According to DFT-PBEsol, LaAlInN3 [P3m1] has a CBM effective mass of 0.46 mₑ.

According to DFT-PBEsol, Ge3Si3N8 [Pm] (-1.5% biaxial strain in the (100) plane) has a CBM effective mass of 0.39 mₑ.

At the LAK level, BiNi₂SbY₂ [R3m, #160] shows a CBM effective mass of 0.66 mₑ.

At the r²SCAN+D3(BJ) level, moissanite-6H (CSi) (-1.5% uniaxial strain along [0001]) (remark: doubtful: the k-points may have missed a band edge, or a crossing of bands) shows a CBM effective mass of 0.43 mₑ. As measured, unstrained CSi (6H, P63mc) has an electron mass of 0.61 m_e.

At the DFT-PBEsol level, AlIn₃P₄ [P4̄3m, #215] (-1% uniaxial strain along [110]) shows a CBM effective mass of 0.11 mₑ.

At the PBEsol+D3(BJ) level, As₂CaCd₂ [P3̄m1, #164] (-1.5% biaxial strain in the (0001) plane) shows a CBM effective mass of 0.05 mₑ.

According to PBE+D3, CdTe₂Zn [R3m, #160] (-1.2% biaxial strain in the (0001) plane) has a CBM effective mass of 0.06 mₑ.

At the DFT-PBEsol level, Cu₂GaInO₄ [P3̄m1, #164] shows a CBM effective mass of 0.46 mₑ.